{"formula": "monoclinic germanium phosphide", "sg": "C2/m", "case": "(20-1) slab, P termination above 2 P", "xc": "r²SCAN+rVV10", "change in distance of the outermost P atoms from the slab midplane on relaxation [Å]": -0.01}
{"formula": "β-tellurium dioxide", "case": "(106) slab, O (out of TeO) termination above TeO (out of TeO2), O, O (out of TeO2), Te (out of TeO) and TeO", "xc": "r²SCAN+rVV10", "change in distance of the outermost O atoms from the slab midplane on relaxation [Å]": -0.03}
{"formula": "Sr3ScCrO6", "sg": "R-3c", "case": "(10-11) slab, half a plane of Cr termination above O", "xc": "r²SCAN+U", "change in distance of the outermost Cr atoms from the slab midplane on relaxation [Å]": -0.09}
{"formula": "Cr3B4", "sg": "Immm", "case": "(001) slab, Cr termination above B", "xc": "r2SCAN", "change in distance of the outermost Cr atoms from the slab midplane on relaxation [Å]": 0.03}
{"formula": "Pb6O4(BO3)(NO3)", "sg": "Pmmn", "case": "(010) slab, Pb termination above Pb and 2 O", "xc": "r²SCAN+rVV10", "change in distance of the outermost Pb atoms from the slab midplane on relaxation [Å]": -0.28}
{"formula": "TiMoN2", "sg": "P4/mmm", "case": "(110) surface, ending in TiMoN2 over TiMoN2", "xc": "r2SCAN", "change in distance of the outermost Mo atoms from the slab midplane on relaxation [Å]": -0.16, "change in distance of the outermost Ti atoms from the slab midplane on relaxation [Å]": -0.12}
{"formula": "SrSnGeO5", "sg": "C2/c", "case": "(130) slab, 2 O termination above O", "xc": "r2SCAN", "change in distance of the outermost O atoms from the slab midplane on relaxation [Å]": -0.24}
{"formula": "Sr10Al4Si6O", "sg": "Immm", "case": "(001) slab, 2 Sr termination above Sr", "xc": "r2SCAN", "change in distance of the outermost Sr atoms from the slab midplane on relaxation [Å]": 0.01}
{"formula": "BaPt2S3", "sg": "P4_12_12", "case": "(100) slab, Pt termination above S", "xc": "r2SCAN", "change in distance of the outermost Pt atoms from the slab midplane on relaxation [Å]": -0.21}
{"formula": "Ba2HfO4", "sg": "I4/mmm", "case": "(001) surface, ending in O over Ba", "xc": "r2SCAN", "change in distance of the outermost O atoms from the slab midplane on relaxation [Å]": -0.03}
{"formula": "Sc4Ni3Zn", "sg": "P4/mmm", "case": "(101) slab, half a plane of Ni termination above 2 Sc", "xc": "r2SCAN", "change in distance of the outermost Ni atoms from the slab midplane on relaxation [Å]": -0.52}
{"formula": "LaPtGa", "sg": "Pnma", "case": "(001) surface, ending in La over Pt", "xc": "r2SCAN", "change in distance of the outermost La atoms from the slab midplane on relaxation [Å]": -0.08}